Formula	Space group	Case	Method	Remark	Result
orthorhombic Co5Si	Cmmm, #65	spin-unpolarized	AM05	doubtful: it includes the strain energy of another functional's geometry	energy relative to the ferromagnetic start 26.75 meV per Co atom
tetragonal K2BiLuF8	P4/mmm, #123	-	HSE	-	calculated band gap 5.48 eV
tetragonal NiRu2Ti	P4/mmm, #123	-	DFT-LDA	-	formation energy -0.31 eV/atom
rhombohedral Sn3Pb4Se7	R3m, #160	fixed Pb4Sn3S7 cell	GGA-PBEsol	-	calculated band gap 0.00 eV